DFT results

When the band of the bend of OH bonded to two Hf (the 2nd highest in wavenumber of 5 such; one mode per cell) at the reacting site after the step O-H* + TiCl4 → O-TiCl3* + HCl on hydroxylated monoclinic HfO2(-111), with 2.3 terminal OH and 2.3 bridging OH per nm² (1.3 nm² cell) is calculated with r2SCAN+rVV10 (remark: not checked against measurements; the product may have lower forms), the surface-normal component of the infrared intensity per cell is 2.3 km/mol.

We ran HSE06 ΔSCF on r2SCAN geometries on H_{i}–Si_{As} in zinc-blende BAs (charge 0, atom: B with 1 Si at 2.00 Å and 3 As at 2.06 to 2.08 Å, 2.0 Å from the defect) (remark: such values missed their lab check, which had only other elements; one k-point can split like atoms by about 0.3 eV) and found that its B 1s binding energy shift with respect to the pristine bulk is -0.55 eV.